Calculated properties

rev-vdW-DF2 on r2SCAN+rVV10 geometries run on GeS₂ (amorphous), reaction Ge-S + H2S → Ge-SH + H-S of one molecule with one Ge-S bond, single typical site: bond length 2.21 Å, Ge under attack with 4 S neighbors, departing S with 2 Ge neighbors and a bond angle of 98° (remark: barely checked against measurements; a learned potential made the glass; probably about 0.2 eV too low, to judge by coupled cluster on molecules) finished: transition-state energy relative to the gas-phase molecule and pristine glass = 1.22 eV, ETS − E(lowest state of the molecule beside the bond) = 0.92 eV
PBE0-D3(BJ) on r2SCAN+rVV10 geometries run on amorphous GeSe, reaction Ge-Ge + CH3OH → Ge-OCH3 + H-Ge of one molecule with one Ge-Ge bond, at one 2.47 Å bond picked as typical, with the attacked Ge bonded to 2 Se and 2 Ge, and the leaving Ge to 2 Se and 2 Ge at angles of 91°, 102° and 151° to the bond (remark: barely checked against measurements; a learned potential made the glass; probably about 0.2 eV too low, to judge by coupled cluster on molecules) finished: transition-state energy relative to the gas-phase molecule and pristine glass = 2.08 eV, ETS − E(lowest state of the molecule beside the bond) = 2.77 eV
PBE0-D3(BJ) on r2SCAN+rVV10 geometries run on HfSiO₄ (amorphous), reaction Hf-O + H2S → Hf-SH + H-O of one molecule with one Hf-O bond, for one 1.97 Å Hf–O bond selected for low product energy, attacked Hf coordinated by 6 O, leaving O by 2 Hf, Hf–O–Hf angle 107° (remark: barely checked against measurements; a learned potential made the glass; other bonds change too; probably about 0.2 eV too low, to judge by coupled cluster on molecules; the search is unsure in glasses with a metal; the attacked bond doesn't fully break) finished: transition-state energy relative to the gas-phase molecule and pristine glass = -0.19 eV
PBE0-D3(BJ) on r2SCAN+rVV10 geometries run on a-SiOCN containing 11 at.% H (Si₄₀O₄₀N₁₈C₁₀H₁₄ cell), reaction Si-C + H2S → Si-SH + H-C of one molecule with one Si-C bond, single bond site chosen for a low-lying transition state (Si–C, 2.03 Å), Si attacked with 1 O, 1 N and 2 C bonded, C leaving with 4 Si bonded at 99°, 115° and 116° to the bond (remark: barely checked against measurements; the glass is a bond-switching model; probably about 0.2 eV too low, to judge by coupled cluster on molecules; the highest of 2 saddles) finished: transition-state energy relative to the gas-phase molecule and pristine glass = 1.40 eV, ETS − E(lowest state of the molecule beside the bond) = 2.03 eV
rev-vdW-DF2 on r2SCAN+rVV10 geometries run on CaMgSi₂O₆ (amorphous), reaction Mg-O + NH3 → Mg-NH2 + H-O of one molecule with one Mg-O bond, mean value for 3 representative bonds (remark: barely checked against measurements; a learned potential made the glass; probably about 0.2 eV too low, to judge by coupled cluster on molecules; the search is unsure in glasses with a metal; many such bonds gave no path; at some sites the attacked bond doesn't fully break; at some sites the product is barely a minimum) finished: transition-state energy relative to the gas-phase molecule and pristine glass = 1.88 eV
r2SCAN on r2SCAN+rVV10 geometries run on WO₃ (amorphous), reaction W-O + H2O → W-OH + H-O of one molecule with one W-O bond, for cleavage of one 1.76 Å bond selected for a low transition-state energy, where the attacked W has 5 O neighbors and the departing O has 2 W neighbors, with an W–O–W angle of 126° (remark: barely checked against measurements; a learned potential made the glass; other bonds change too; its cells are open ones, with large voids; probably about 0.2 eV too low, to judge by coupled cluster on molecules; the search is unsure in glasses with a metal) finished: transition-state energy relative to the gas-phase molecule and pristine glass = -0.25 eV, ETS − E(lowest state of the molecule beside the bond) = 0.38 eV
rev-vdW-DF2 on r2SCAN+rVV10 geometries run on amorphous Si2N2O, reaction Si-O + CH3OH → Si-OCH3 + H-O of one molecule with one Si-O bond, at one 1.61 Å bond picked as typical, with the attacked Si bonded to 3 O and 1 N, and the leaving O to 2 Si at an angle of 114° to the bond (remark: barely checked against measurements; a learned potential made the glass; probably about 0.2 eV too low, to judge by coupled cluster on molecules; the attacked bond doesn't fully break) finished: transition-state energy relative to the gas-phase molecule and pristine glass = 3.80 eV, ETS − E(lowest state of the molecule beside the bond) = 2.06 eV
rev-vdW-DF2 on r2SCAN+rVV10 geometries run on GeSe₂ (amorphous), reaction Ge-Se + H2O → Ge-OH + H-Se of one molecule with one Ge-Se bond, for cleavage of one 2.41 Å bond selected for a low transition-state energy, where the attacked Ge has 4 Se neighbors and the departing Se has 2 Ge neighbors, with an Ge–Se–Ge angle of 108° (remark: barely checked against measurements; a learned potential made the glass; probably about 0.2 eV too low, to judge by coupled cluster on molecules; the highest of 2 saddles) finished: transition-state energy relative to the gas-phase molecule and pristine glass = 0.20 eV, ETS − E(lowest state of the molecule beside the bond) = 0.56 eV